First-principles data

crystal & space group & system & method & remark & result \\
\hline
cubic yttrium oxide & Ia$\bar{3}$, cubic & Zn replacing Y (ZnY), charge +1, spin 1, on the Y site with 6 O at a mean 2.28 Å, about C2 symmetry, nucleus: Y with 6 O at 2.24 to 2.33 Å, 2.26 Å from the atom with the most spin, mean of 2 alike & HSE06 hybrid DFT & a lower, rearranged state exists; the isotropic part lacks core polarization & smallest-magnitude principal value of the ⁸⁹Y hyperfine tensor 4.04 MHz; ⁸⁹Y hyperfine A-tensor eigenvalue of second-largest magnitude 4.13 MHz; ⁸⁹Y principal hyperfine coupling constant (largest in magnitude) 4.34 MHz \\
tantalum hemicarbide (Ta$_{2}$C) & P$\bar{3}$m1, trigonal & solute Ge atoms, element-rich limits at μ$_{i}$ = μ$_{i}$(pure element) or where a vacancy formation energy reaches zero, other compounds neglected & r2SCAN meta-GGA & this method missed its lab check & equilibrium E$_{a}$ for Ta-vacancy-assisted diffusion from the ground-state site, Ta-rich 8.90 eV; Q (V_Ta mechanism, equilibrium, C-rich, from the most stable site) 7.21 eV \\
h-boron nitride & - & N-on-B antisite defect (NB), expt. lattice, Q = +2 & r2SCAN meta-GGA & such values missed their lab check & initial-state chemical shift of the nitrogen 1s binding energy for one atom 0.0 Å from the centre of the defect, referenced to the perfect lattice 10.34 eV; N 1s ΔBE (initial state, defective minus perfect crystal, 3-atom average at 1.3 Å from the defect center) 5.62 eV; N 1s ΔBE (initial state, defective minus perfect crystal, 3-atom average at 2.9 Å from the defect center) 2.31 eV; N 1s ΔBE (initial state, defective minus perfect crystal, 2-atom average at 3.3 Å from the defect center) 1.16 eV \\
monoclinic zirconia & - & Nb-Y pair (NbZr–YZr), charge +1, spin 1/2, about C1 symmetry, nucleus: O with 3 Zr at 2.07 to 2.19 Å, 2.68 Å from the atom with the most spin & HSE06 hybrid DFT & - & p-orbital spin population in the atom's PAW sphere 0.056 electrons \\
low-density a-InGaZnO$_{4}$ (ρ = 5.24 g/cm³) & - & metal atom (of those within 4 Å) whose 1s level changes most at interstitial H (charge +1) & LAK ΔSCF on r²SCAN geometries & not checked against measurements; a learned potential made the glass; most sites include a lasting rearrangement of the glass & dispersion (1 s.d.) of indium 3d core-level shifts among the 7 such sites occupied by indium 0.25 eV \\
clean rutile GeO$_{2}$(110) & - & ordered monolayer of the amine C10H6F17N (R-NH2 → RNH2*, R = 1H,1H,2H,2H-perfluorodecyl), 2-molecule cell, 3.74 molecules/nm² & r²SCAN+rVV10 on rev-vdW-DF2 geometries & not checked against measurements; sensitive to the slab's thickness & monolayer formation energy per molecule from the uncoated substrate and the vapor (negative values favorable) -2.51 eV \\
wurtzite gallium nitride & - & As-P pair (AsN–PN), charge +1, spin 1/2, about C1 symmetry, nucleus: Ga with 3 N at 1.92 to 1.93 Å and 1 As at 2.29 Å, 2.29 Å from the atom with the most spin, the higher in isotropic coupling's size of 2 such & DD-PBE0 on HSE06 geometries & - & C$_{Q}$(⁶⁹Ga) 13.5 MHz; atomic spin population (Voronoi partitioning) 0.002 electrons \\
4H-silicon carbide & - & B-vacancy pair (BC–VSi), at the hexagonal Si site and the quasi-cubic C site, total magnetic moment 1 μB (charge +2) and 0 μB (charge +1), metastable state of charge +1 & HSE06 hybrid DFT & it has rearranged away from the named sites; a lower state was found; one charge is never the lowest (negative U); the same atoms are lower as another defect; such energies were too low in their lab check & E$_{em}$ for electron capture at q = +2 (vertical, if radiative) 1.46 eV; vertical photoionisation energy for electron release from charge state +1 2.12 eV; vertical emission energy for recombination of a valence band hole with the defect in charge state +1 1.02 eV; vertical hole photoionization energy of the defect in charge state +2 1.68 eV \\